Compound	Space group	Method	Remark	Result
Sr2AlO2N	Pnma, no. 62	HSE06	-	calculated Eg^dir 3.75 eV; calculated band gap including spin-orbit coupling 3.75 eV; ρ 4.53 g/cm³; energy above the lowest-energy combination of other phases 121 meV atom⁻¹
K4TiSiAs4	I222, no. 23	r²SCAN+rVV10	-	ρ 3.02 g/cm³; energy above the lowest-energy combination of other phases -11 meV atom⁻¹; cohesive energy (E_coh) 3.27 eV per atom
Ir4Zn2Al3 (0 0 1)	I4/mmm, no. 139	learned potential, on a structure that it relaxed and DFT didn't	-	MLIP adsorption energy of CO at the MLIP-relaxed geometry, without DFT relaxation -0.22 eV
TiMn	Pm-3m, no. 221	r2SCAN	the magnetic order is undecided	magnetization M 0.47 Bohr magnetons per atom